{"compound": "(COF)₂⁻(g) → OCFCO(g) + F⁻(g)", "system": "parent molecule: oxalyl fluoride", "method": "ωB97M-V//ωB97X-D3(BJ)", "remark": "not checked against measurements", "dissociation energy at 0 K [eV]": 3.13}
{"compound": "loss of C₂H₄⁺ from gaseous Ru(C₂H₄)(CO)₄⁺ to leave neutral Ru(CO)₄", "method": "ωB97M-V//ωB97X-D3(BJ)", "remark": "not checked against measurements", "dissociation energy at 0 K [eV]": 4.11}
{"compound": "cleavage of free SiHCl₂Br⁺ into SiHClBr and Cl with the charge retained on the Cl fragment", "method": "ωB97M-V//ωB97X-D3(BJ)", "remark": "not checked against measurements", "dissociation energy at 0 K [eV]": 6.99}
{"compound": "gas-phase dissociation allyl⁺ → CH2CHCH + H⁺", "system": "parent molecule: allyl radical", "method": "ωB97M-V//ωB97X-D3(BJ)", "remark": "not checked against measurements", "dissociation energy at 0 K [eV]": 10.10}
{"compound": "gas-phase dissociation Mo(CO)4(SMe2)⁺ → Mo(CO)3(SMe2) + CO⁺", "method": "ωB97M-V//ωB97X-D3(BJ)", "remark": "not checked against measurements; far from the other functionals", "dissociation energy at 0 K [eV]": 8.76}
{"compound": "gas-phase dissociation Hf(SiH3)(OMe)3⁺ → Hf(SiH3)(OMe)2 + OCH3⁺ (rearranged)", "method": "ωB97M-V//ωB97X-D3(BJ)", "remark": "not checked against measurements", "dissociation energy at 0 K [eV]": 4.61}
{"compound": "reaction SnHI₂⁺(g) → SnHI⁺(g) + I(g)", "method": "ωB97M-V//ωB97X-D3(BJ)", "remark": "not checked against measurements", "dissociation energy at 0 K [eV]": 2.36}
{"compound": "gas-phase dissociation BCl(NEtMe)⁺ → BCl + NEtMe⁺ (rearranged)", "method": "ωB97M-V//ωB97X-D3(BJ)", "remark": "not checked against measurements", "dissociation energy at 0 K [eV]": 2.60}
{"compound": "the gas-phase dissociation SiOI⁺ → SiO + I⁺", "method": "ωB97M-V//ωB97X-D3(BJ)", "remark": "not checked against measurements", "dissociation energy at 0 K [eV]": 1.96}
{"compound": "gas-phase dissociation Sn(OH)(dmamp)⁻ (rearranged) → Sn(dmamp)⁻ (rearranged) + OH", "system": "dmamp: 1-dimethylamino-2-methyl-2-propoxo", "method": "ωB97M-V//ωB97X-D3(BJ)", "remark": "not checked against measurements", "dissociation energy at 0 K [eV]": 3.79}
{"compound": "breakup of the free InH(NH₂)⁻ ion into separated InH and NH₂⁻ fragments", "method": "ωB97M-V//ωB97X-D3(BJ)", "remark": "not checked against measurements; a structure keeps a stray imaginary mode", "dissociation energy at 0 K [eV]": 2.51}
{"compound": "gas-phase dissociation ZnCl(OtBu)⁻ → ZnCl + OtBu⁻", "method": "ωB97M-V//ωB97X-D3(BJ)", "remark": "not checked against measurements", "dissociation energy at 0 K [eV]": 2.61}
{"compound": "gas-phase dissociation Mg(NEt2)(OH)⁺ → Mg(NEt2)⁺ (rearranged) + OH", "method": "ωB97M-V//ωB97X-D3(BJ)", "remark": "not checked against measurements", "dissociation energy at 0 K [eV]": 4.07}
{"compound": "the gas-phase dissociation Ga(O)H⁻ → GaO + H⁻", "method": "ωB97M-V//ωB97X-D3(BJ)", "remark": "not checked against measurements", "dissociation energy at 0 K [eV]": 2.91}
{"compound": "gas-phase dissociation GeF(dmamp)⁻ (rearranged) → GeF + dmamp⁻", "system": "dmamp: 1-dimethylamino-2-methyl-2-propoxo", "method": "ωB97M-V//ωB97X-D3(BJ)", "remark": "not checked against measurements; the ion is at best metastable; a dipole-bound anion wouldn't show in this basis", "dissociation energy at 0 K [eV]": 2.62}
{"compound": "gas-phase dissociation MgH(NHMe)⁺ → Mg(NHMe) + H⁺", "method": "ωB97M-V//ωB97X-D3(BJ)", "remark": "not checked against measurements", "dissociation energy at 0 K [eV]": 8.81}
{"compound": "gas-phase dissociation Ru(acac)3⁻ → Ru(acac)2⁻ + acac", "system": "acac: acetylacetonato", "method": "ωB97M-V//ωB97X-D3(BJ)", "remark": "not checked against measurements", "dissociation energy at 0 K [eV]": 3.90}
{"compound": "gas-phase dissociation SnEtCl3⁺ → SnEtCl2 + Cl⁺", "method": "ωB97M-V//ωB97X-D3(BJ)", "remark": "not checked against measurements", "dissociation energy at 0 K [eV]": 6.89}
{"compound": "the gas-phase dissociation V(OMe)⁻ → V⁻ + OCH3", "method": "ωB97M-V//ωB97X-D3(BJ)", "remark": "not checked against measurements", "dissociation energy at 0 K [eV]": 4.00}
{"compound": "the gas-phase dissociation TaCl(OEt)⁺ → TaCl + OEt⁺ (rearranged)", "method": "ωB97M-V//ωB97X-D3(BJ)", "remark": "not checked against measurements; a ground state's spin is unsure", "dissociation energy at 0 K [eV]": 4.43}
{"compound": "gas-phase dissociation BMe(NH2)⁺ → BMe + NH2⁺", "method": "ωB97M-V//ωB97X-D3(BJ)", "remark": "not checked against measurements", "dissociation energy at 0 K [eV]": 9.67}
{"compound": "gas-phase dissociation ZrCpMe⁻ → ZrMe⁻ + Cp", "method": "ωB97M-V//ωB97X-D3(BJ)", "remark": "not checked against measurements; a ground state's spin is unsure", "dissociation energy at 0 K [eV]": 4.25}
{"compound": "gas-phase dissociation ZrCpMe3⁺ → ZrCpMe2⁺ + CH3", "method": "ωB97M-V//ωB97X-D3(BJ)", "remark": "not checked against measurements", "dissociation energy at 0 K [eV]": 0.82}
{"compound": "breakup of the free negative ion GeCl₃(NCO)⁻ into GeCl₂(NCO)⁻ and Cl fragments", "method": "ωB97M-V//ωB97X-D3(BJ)", "remark": "not checked against measurements", "dissociation energy at 0 K [eV]": 1.86}